DFT results

With r²SCAN+U, we obtain for RbCo(SO4)2 in #2 a net spin moment of 0.00 μB per atom.

With r²SCAN, we obtain for SrCaCo2O5 in #47 a net spin moment of 0.00 μB per atom.

With r²SCAN+rVV10, we obtain for TaI3Br in C2/m a net spin moment of 0.00 μB per atom.

Calculations on MnZn2As2 in #59 with r²SCAN+rVV10 yield a net spin moment of 0.00 μB per atom.